Within harmonic transition-state theory on rev-vdW-DF2, Rh(100): CHCCCH* → 2 CHC* (remark: this method missed its lab check on barriers) is found to have a log10 of the forward rate constant in s⁻¹ (200 °C) of 0.4, a log10 of the forward rate constant in s⁻¹ (300 °C) of 2.7, a log10 of the forward rate constant in s⁻¹ (400 °C) of 4.3, a log10 of the backward rate constant in s⁻¹ (300 °C, per site at unit coverages) of -0.6 and a log10 of the reaction probability per collision from the gas (300 °C) of 0.0.
Within harmonic transition-state theory on optB88-vdW//rev-vdW-DF2, the reaction N2H4* → 2 NH2* on Mo(110) precovered with 1.1 PhMe per nm² (surface cell area 1.75 nm²) (remark: the same calculation in rev-vdW-DF2 missed its lab check on clean surfaces' barriers) is found to have a log10 of the forward rate constant in s⁻¹ (200 °C) of 11.7, a log10 of the forward rate constant in s⁻¹ (300 °C) of 12.0, a log10 of the forward rate constant in s⁻¹ (400 °C) of 12.3 and a log10 of the backward rate constant in s⁻¹ (300 °C, per site at unit coverages) of -13.0.
the reaction Al(hfac)Cl* → Al(hfac)* + Cl* on Al/Cu-terminated η2-CuAl(001) (axes b < c < a) (hfac: hexafluoroacetylacetonate) was studied in harmonic transition-state theory on rev-vdW-DF2 (remark: this method missed its lab check on barriers), where its log10 of the forward rate constant in s⁻¹ (200 °C) equals 6.0, its log10 of the forward rate constant in s⁻¹ (300 °C) equals 7.2, its log10 of the forward rate constant in s⁻¹ (400 °C) equals 8.0 and its log10 of the backward rate constant in s⁻¹ (300 °C, per site at unit coverages) equals 10.9.
scission of surface-bound Ru(PF3)5 into surface-bound Ru(PF3)4 and PF3 on Ru(0001) predosed with H to 7.5 atoms/nm² (surface cell area 1.59 nm²) was studied in harmonic transition-state theory on r2SCAN+rVV10//rev-vdW-DF2 (remark: the same calculation in rev-vdW-DF2 missed its lab check on clean surfaces' barriers; the barrier may be too high, as the path starts above the reactants' lowest state; no saddle was found on the path; may be too fast, as any rise to the separated fragments isn't counted), where its log10 of the forward rate constant in s⁻¹ (200 °C) equals 1.5, its log10 of the forward rate constant in s⁻¹ (300 °C) equals 3.3, its log10 of the forward rate constant in s⁻¹ (400 °C) equals 4.5 and its log10 of the reaction probability per collision from the gas (300 °C, if the layer doesn't block it) equals -7.7.
Within harmonic transition-state theory on RPBE//rev-vdW-DF2, N2H4* → NH2NH* + H* on Ir(111) with 2.5 Me-amd per nm² (1.61 nm² cell, Me-amd: N,N'-dimethylacetamidinate) is found to have a log10 of the forward rate constant in s⁻¹ (200 °C) of 5.0, a log10 of the forward rate constant in s⁻¹ (300 °C) of 6.3, a log10 of the forward rate constant in s⁻¹ (400 °C) of 7.2 and a log10 of the backward rate constant in s⁻¹ (300 °C, per site at unit coverages) of 6.6.
Within harmonic transition-state theory on r2SCAN+rVV10//rev-vdW-DF2, the reaction Ni(CO)4* → Ni(CO)3* + CO* on Ni/Si-terminated NiSi(111) precovered with 3.5 CH3 per nm² (1.16 nm² cell) (remark: the same calculation in rev-vdW-DF2 missed its lab check on clean surfaces' barriers; the layer rearranges into a higher form than its reference, and a lower one may exist; may be too fast, as any rise to the separated fragments isn't counted) is found to have a log10 of the forward rate constant in s⁻¹ (200 °C) of 7.8, a log10 of the forward rate constant in s⁻¹ (300 °C) of 8.5, a log10 of the forward rate constant in s⁻¹ (400 °C) of 8.9 and a log10 of the reaction probability per collision from the gas (300 °C, if the layer doesn't block it) of -4.3.
the reaction AlCl3I* → AlCl2I* + Cl* on Al/Cu-terminated θ-CuAl2(101) was studied in harmonic transition-state theory on RPBE//rev-vdW-DF2, where its log10 of the forward rate constant in s⁻¹ (200 °C) equals 12.5, its log10 of the forward rate constant in s⁻¹ (300 °C) equals 12.5, its log10 of the forward rate constant in s⁻¹ (400 °C) equals 12.5 and its log10 of the backward rate constant in s⁻¹ (300 °C, per site at unit coverages) equals 6.0.
CH3CH2CH2* → CH3CH2CH* + H* on the Al-terminated Ni2Al3(10-11) surface was studied in harmonic transition-state theory on r2SCAN+rVV10//rev-vdW-DF2 (remark: the same calculation in rev-vdW-DF2 missed its lab check on barriers), where its log10 of the forward rate constant in s⁻¹ (200 °C) equals -1.6, its log10 of the forward rate constant in s⁻¹ (300 °C) equals 0.9, its log10 of the forward rate constant in s⁻¹ (400 °C) equals 2.7 and its log10 of the backward rate constant in s⁻¹ (300 °C, per site at unit coverages) equals 0.6.
Within harmonic transition-state theory on r2SCAN+rVV10//rev-vdW-DF2, the reaction AlH(N(CH3)3)* → AlH* + N(CH3)3* on Al/Ru-terminated RuAl(110) (remark: the same calculation in rev-vdW-DF2 missed its lab check on barriers; the slab's lower magnetic state isn't used) is found to have a log10 of the forward rate constant in s⁻¹ (200 °C) of 1.1, a log10 of the forward rate constant in s⁻¹ (300 °C) of 3.3, a log10 of the forward rate constant in s⁻¹ (400 °C) of 4.9 and a log10 of the backward rate constant in s⁻¹ (300 °C, per site at unit coverages) of 7.8.
Within harmonic transition-state theory on r2SCAN+rVV10//rev-vdW-DF2, the reaction Si2Cl6* → SiCl2SiCl3* + Cl* on Si-terminated PtSi(011) (axes b < a < c) precovered with 3.8 PF3 per nm² (surface cell area 1.58 nm²) (remark: the same calculation in rev-vdW-DF2 missed its lab check on clean surfaces' barriers; the layer has a lower arrangement that the search missed; the surface itself rearranges; DFT didn't follow the whole path; may be too fast, as any rise to the separated fragments isn't counted) is found to have a log10 of the forward rate constant in s⁻¹ (200 °C) of 3.8, a log10 of the forward rate constant in s⁻¹ (300 °C) of 5.1, a log10 of the forward rate constant in s⁻¹ (400 °C) of 6.0 and a log10 of the reaction probability per collision from the gas (300 °C, if the layer doesn't block it) of -7.4.
the reaction Al(CH3)3* → Al(CH3)2* + CH3* on the Al/Ni termination of NiAl(110) precovered by PF3 at 3.2 per nm² (surface cell area 0.94 nm²) was studied in harmonic transition-state theory on optB88-vdW//rev-vdW-DF2 (remark: the same calculation in rev-vdW-DF2 missed its lab check on clean surfaces' barriers; it may split as it lands), where its log10 of the forward rate constant in s⁻¹ (200 °C) equals 11.0, its log10 of the forward rate constant in s⁻¹ (300 °C) equals 11.2 and its log10 of the forward rate constant in s⁻¹ (400 °C) equals 11.5.
the reaction SiHBr3* → SiHBr2* + Br* on Mo/Si-terminated tetragonal MoSi2(110) was studied in harmonic transition-state theory on rev-vdW-DF2 (remark: this method missed its lab check on barriers; it probably has a faster way to split; the saddle is mainly another motion than the bond's breaking; further bonds break past the saddle), where its log10 of the forward rate constant in s⁻¹ (200 °C) equals 10.3, its log10 of the forward rate constant in s⁻¹ (300 °C) equals 10.8, its log10 of the forward rate constant in s⁻¹ (400 °C) equals 11.1, its log10 of the backward rate constant in s⁻¹ (300 °C, per site at unit coverages) equals 6.6 and its log10 of the reaction probability per collision from the gas (300 °C) equals 0.0.